Calculated properties

| crystal | space group | functional | remark | result |
|---|---|---|---|---|
| Na2WO4 (sodium wolframate) | Fd-3m, #227 | r2SCAN meta-GGA | - | average atomic basin volume of sodium from Bader analysis 8.1 Å³; average atomic basin volume of tungsten from Bader analysis 11.3 Å³; average atomic basin volume of oxygen from Bader analysis 16.6 Å³ |
| double perovskite strontium yttrium ruthenate | - | r2SCAN with spin–orbit coupling | - | MAE density 0.12 MJ/m³; magnetocrystalline anisotropy (MCA) 0.098 meV per magnetic atom |
| Bi4SeS5 | C2/m, #12 | r2SCAN+rVV10 | - | compression modulus 33 GPa |
| ScRbSe2 | P63/mmc, #194 | r2SCAN with spin–orbit coupling | - | band gap E_g including spin-orbit coupling (r2SCAN) 1.63 eV |
| Cu3SrGe | P4/nmm, #129 | r2SCAN meta-GGA | - | distance between the nearest copper and germanium atoms 2.44 Å; distance between the nearest strontium and copper atoms 3.20 Å |
| Ru2CaRbO8 | P-3m1, #164 | r2SCAN meta-GGA | - | total magnetic moment per atom 0.25 μB per atom |
| Pb2K3Cl8 | P-1, #2 | r2SCAN+rVV10 | - | G-modulus 5.4 GPa; Young's modulus E 13.3 GPa; Poisson's coefficient ν 0.24; density 2.86 g/cm^3; bulk modulus under hydrostatic loading 7.5 GPa; universal elastic anisotropy index 1.4 |
| Cs2TiCl6 | Fm-3m | r2SCAN+rVV10 shifted to the HSE06 gap | - | direct absorption onset at α = 10 μm⁻¹ 3.88 eV; α_dir(589 nm) 0.00 per μm; ideal solar cell efficiency for a 0.5 μm thick absorber with direct absorption only 0.5 % |
| VP3O9 (vanadium(III) metaphosphate) | P212121, #19 | r2SCAN+U | - | magnetization 0.15 T |
| AuPtNi2 | P4/mmm, #123 | r2SCAN meta-GGA | - | atomic volume 13.6 Å^3/atom |
| La8GeSb5 | I-4, #82 | r2SCAN+rVV10 | metallic, and in good metals electrons carry most of the heat | B/G ratio 2.01; longitudinal elastic wave velocity (v_l) 3.82 km s⁻¹; shear wave velocity 2.09 km s⁻¹; Debye-averaged speed of sound 2.33 km s⁻¹; Debye temperature 219 K; minimal lattice thermal conductivity (k_min) 0.44 W/m·K |
| Pt4GeSi | P4/mmm, #123 | r2SCAN meta-GGA | - | imaginary part of the dielectric constant due to interband transitions at 3 eV 11; imaginary part of the dielectric constant due to interband transitions at 5 eV 8.1 |
| Rb2TeS2 | Cmc21, #36 | r2SCAN+rVV10 | - | electron DOS effective mass 1.8 m_0; electron effective density of states (Nc) at 300 K 6e+19 cm⁻³; energy separation to the next conduction band 0.19 eV; effective mass of holes 1.8 m_0; m*_DOS,h 2.4 m_0; VB effective density of states at 300 K 9.1e+19 cm⁻³ |
| Al5PdY3 | P-62m, #189 | r2SCAN meta-GGA | - | stiffness matrix element C11 160 GPa; stiffness matrix element C12 47.3 GPa; stiffness matrix element C13 57.1 GPa; stiffness matrix element C33 156 GPa; stiffness matrix element C44 86.3 GPa |
| CrVS3 | P21/m | r2SCAN meta-GGA | - | mean combined spin moment of each Cr atom and the polarization it induces 3 Bohr magnetons; mean combined spin moment of each V atom and the polarization it induces 2 Bohr magnetons |
| Ag2CaTeS4 | Imma, #74 | r2SCAN meta-GGA | - | principal EFG component V_zz at the Ca site 1.03 ×10²¹ V/m²; calcium electric field gradient (EFG) asymmetry parameter 0.33; abs(C_Q) for Ca 1.01 MHz; Ca NQR frequency ν_NQR (highest line) 0.215 MHz; principal EFG component V_zz at the Te site -5.18 ×10²¹ V/m²; tellurium electric field gradient (EFG) asymmetry parameter 0.68 |